Ti2MnVPt4 (Cmmm, #65) by HSE → formation enthalpy -0.95 eV per atom
CuNO3 (R-3c, #167) by HSE → formation enthalpy -0.24 eV per atom
Ti2W3S4Se6 (P3m1, #156) by GGA-PBEsol (remark: doubtful: it includes the strain energy of another functional's geometry) → formation enthalpy -0.74 eV per atom
GeTiO3 (P21/m, #11) by rVV10 → formation enthalpy -2.42 eV per atom